We ran DFT-r2SCAN on ScInF4 (C2/c, no. 15) and found that its rigidity modulus is 21.2 GPa, its E-modulus is 50.1 GPa, its Poisson's ratio (μ) is 0.18, its ρ is 4.04 g/cc, its modulus of hydrostatic compression is 25.6 GPa and its Ranganathan–Ostoja-Starzewski anisotropy index is 1.4.

We ran DFT-r2SCAN on Ca3Cu7Si4 (C2/m, no. 12) and found that its unscreened plasma energy of the conduction electrons is 3.86 eV, its smallest principal Drude plasma energy ħω_p is 2.64 eV, its lowest plasmon energy is 14.43 eV, its αs (opaque sample) is 45 %, its light transmittance τv of a 10 nm layer is 26 % and its width of the energy range where the principal components of Re ε differ in sign is 0.00 eV.

When Zr6PdIn (Pm-3, no. 200) is calculated with DFT-r2SCAN, the slope of ln(magnetic moment) vs. ln(volume) is 8.54 and the modulus of hydrostatic compression is 108 GPa.

When CrSnF4 (C2/c, no. 15) is calculated with r2SCAN+U, the C46 is -8.5 GPa.

When Ce2Ni12P7 (P-6, no. 174) is calculated with DFT-r2SCAN, the ⟨V_Bader⟩(Ce) is 17.4 Å³, the ⟨V_Bader⟩(Ni) is 10.6 Å³ and the ⟨V_Bader⟩(P) is 14.4 Å³.

We ran DFT-r2SCAN on EuTa2O6 (P4/mmm, no. 123) and found that its Eu 5d partial density of states at the Fermi level per eV per Eu atom is 0.003, its Eu 4f partial density of states at the Fermi level per eV per Eu atom is 2.24, its Ta 5d partial density of states at the Fermi level per eV per Ta atom is 0.021 and its O 2p partial density of states at the Fermi level per eV per O atom is 0.006.

We ran DFT-r2SCAN on Zr2SiAs3 (P-4m2, no. 115) and found that its Vzz(Zr) is -1.98 ×10²¹ V/m², its (Vxx − Vyy)/Vzz at the Zr site is 0.01, its modulus of the zirconium nuclear quadrupole coupling e²Qq/h is 8.43 MHz, its Zr NQR frequency ν_NQR (highest line) is 2.53 MHz, its Vzz(Si) is -8.05 ×10²¹ V/m² and its (Vxx − Vyy)/Vzz at the Si site is 0.00.

When C26H30N4O9 (C2, no. 5) is calculated with r2SCAN+rVV10 shifted to the HSE06 gap, the long-wavelength refractive index is 1.71, the optical permittivity ε_opt is 2.93, the index of refraction n for 589 nm light is 1.76, the birefringence Δn at long wavelengths is 0.173, the birefringence value (Δn) at λ = 589 nm is 0.218 and the Abbe number is 20.

We ran r2SCAN+rVV10 on Sn(OH)Cl (C2/m, no. 12) and found that its shortest O–H distance is 0.97 Å, its shortest Sn–O distance is 2.20 Å and its shortest H–Cl distance is 2.63 Å.

When hexahydroborite (Ca[B(OH)4]2·2H2O) is calculated with r2SCAN+rVV10, the electron effective mass is 0.56 mₑ.

We ran r2SCAN+rVV10 on C18H20N8NiO2 (P-1) and found that its energy separation ΔE to the next valence band is 0.59 eV.

When Na2U2O5F2 (I4/mmm) is calculated with r2SCAN+U, the convex hull distance ΔE_hull is 64 meV per atom and the ρ is 5.77 g/cc.

When Zr2In3 (P4/m) is calculated with DFT-r2SCAN, the bulk modulus is 94 GPa.

We ran DFT-r2SCAN on CrNiRhPt (Pmmm, no. 47) and found that its total magnetic moment per atom is 0.4 μB per atom.

We ran r2SCAN+rVV10 on Rb3LaY2S6 (C2/m, no. 12) and found that its shortest Y–S distance is 2.78 Å, its shortest La–S distance is 2.89 Å and its shortest Rb–S distance is 3.26 Å.

We ran r2SCAN+rVV10 on Cm2AsSe (R-3m, no. 166) and found that its N(EF) is 0.41 per eV per atom.

We ran DFT-r2SCAN on Sr2MgAg3In4 (P-4m2) and found that its resistivity × MFP, worst axis is 20.0 ×10⁻¹⁶ Ω m².

We ran DFT-r2SCAN on Mg4Pd5Ga (P4/mmm, no. 123) and found that its Pd 4d partial density of states at the Fermi level per eV per Pd atom is 0.22, its Ga 4s partial density of states at the Fermi level per eV per Ga atom is 0.088 and its Ga 4p partial density of states at the Fermi level per eV per Ga atom is 0.39.

When ZnInGaTe4 (I-4, no. 82) is calculated with DFT-HSE06, the computed smallest direct gap is 1.84 eV, the computed band gap in the presence of spin-orbit coupling is 1.54 eV and the computed Eg^dir (with SOC) is 1.54 eV.

We ran DFT-r2SCAN on Sr2MgSbO6 (Fm-3m, no. 225) and found that its Sb 5s electron count per atom (filled states) is 0.6, its occupied Sb 5s band center relative to the Fermi level is -7.40 eV, its Sb 5p electron count per atom (filled states) is 1.0, its occupied Sb 5p band center relative to the Fermi level is -4.23 eV, its O 2p electron count per atom (filled states) is 5.2 and its occupied O 2p band center relative to the Fermi level is -1.86 eV.

We ran r2SCAN+rVV10 on C2H2AgN7O4 (P212121, no. 19) and found that its electron effective mass is 7.50 mₑ.

We ran r2SCAN+U on CuCoV2O7 (P1, no. 1) and found that its bulk modulus is 96 GPa.

When Ca2Ni4GaGe3 (P-4m2, no. 115) is calculated with DFT-r2SCAN, the shortest Ni–Ge distance is 2.37 Å, the shortest Ni–Ga distance is 2.40 Å and the shortest Ca–Ni distance is 3.11 Å.

We ran r2SCAN+rVV10 on CaInSb (Cmcm, no. 63) and found that its In 5s electron count per atom (filled states) is 1.1, its occupied In 5s band center relative to the Fermi level is -6.54 eV, its In 5p electron count per atom (filled states) is 2.1, its Sb 5s electron count per atom (filled states) is 1.6, its occupied Sb 5s band center relative to the Fermi level is -9.69 eV and its Sb 5p electron count per atom (filled states) is 4.3.